First-principles data

## Cs3W2Br9 in R3m
r2SCAN+rVV10 results
volume: 33.2 Å³/atom

## alpha-tungsten semicarbide in P-3m1, No. 164
DFT (r2SCAN) results
density: 16.82 g/cm³
energy above competing phases: 184 meV/atom
cohesive energy: 7.78 eV/atom
states at Fermi level: 0.45 per eV per atom
experimental value: density = 17.2 g/cm³ (Mo2C type, pycnometer); W2C (hexagonal): cohesive energy = 8.44 eV per atom (atomization energy from thermochemical data at 298 K)